Computed values

At the r2SCAN+U level, a (110)-oriented surface of Ba2Fe4Nd2O11 (Cmmm) shows a surface energy of 1.11 J/m^2.

At the r2SCAN level, the (11-20) surface of HgAs2O6 (P-31m) shows a surface energy of 0.67 J/m^2.

According to r2SCAN, a (20-21)-oriented surface of AlHf2W3 (P6_3/mmc) has a surface energy of 2.77 J/m^2.

At the r2SCAN level, a (10-12)-oriented surface of Be3I12Rh2 (P622) (remark: may be polar) shows a surface energy of 0.09 J/m^2.

At the r2SCAN level, a (110)-oriented surface of AlSi5Zr3 (Cmcm) shows a surface energy of 1.78 J/m^2.

According to r2SCAN+rVV10, the (0001) surface of Hf6C5Sb2 (R-3m) has a surface energy of 0.20 J/m^2.

According to r2SCAN, the (112) surface of TiRh2Cu (P42/mmc) has a surface energy of 2.20 J/m^2.

At the r2SCAN level, a (201)-oriented surface of Ba2Ca3O9 (C2) shows a surface energy of 0.48 J/m^2.

According to r2SCAN, the (102) surface of Ca2ZnGe2O7 (P-421m) has a surface energy of 0.95 J/m^2.

According to PBEsol, a (31-1)-oriented surface of Lu2O7Sc3 (C2/m) has a surface energy of 1.23 J/m^2.

At the r2SCAN level, the (-131) surface of LiCr4N5 (P-1) shows a surface energy of 1.19 J/m^2.

At the r2SCAN level, a (110)-oriented surface of Ba6Lu2O18Ta3Tl (I4/m) shows a surface energy of 1.14 J/m^2.

According to r2SCAN, a (101)-oriented surface of BaF4Sr (P4/mmm) has a surface energy of 0.37 J/m^2.

According to r2SCAN, a (321)-oriented surface of Ni12P5 (I4/m) (without spin polarization) has a surface energy of 1.56 J/m^2.

According to r2SCAN+rVV10, a (103)-oriented surface of BaMn2Sb2 (I4/mmm) has a surface energy of 0.63 J/m^2.

At the r2SCAN level, the (113) surface of Ti2Fe4SnSi (P4/mmm) (remark: may be polar) shows a surface energy of 2.16 J/m^2.

According to r2SCAN, the (0001) surface of TiTa35InSi17C18 (P3m1) has a surface energy of 2.60 J/m^2.

According to r2SCAN, the (11-26) surface of Hf4Ir2Pd2Sn2SbAs (R3m) (remark: may be polar) has a surface energy of 1.91 J/m^2.

According to r2SCAN, a (301)-oriented surface of Ca2Mg8NaRh4 (I4/mmm) (remark: perhaps lowered by a distortion) has a surface energy of 0.92 J/m^2.

At the r2SCAN+rVV10 level, a (100)-oriented surface of elpasolite Br6Cs2NaSc shows a surface energy of 0.29 J/m^2.

At the r2SCAN+U+rVV10 level, a (201)-oriented surface of H4MnO8P2 (C2/c) (remark: perhaps lowered by a distortion) shows a surface energy of 0.24 J/m^2.

According to r2SCAN+rVV10, a (201)-oriented surface of IPbSbSeTe (Pnma) has a surface energy of 0.23 J/m^2.

At the r2SCAN+rVV10 level, a (201)-oriented surface of Au3CaGa4 (P4/mmm) shows a surface energy of 1.09 J/m^2.

At the r2SCAN level, a (10-12)-oriented surface of BaF2 (P-62m) shows a surface energy of 0.59 J/m^2. As measured, BaF2 (fluorite, Fm-3m) has a surface energy of 0.28 J/m² (controlled cleavage).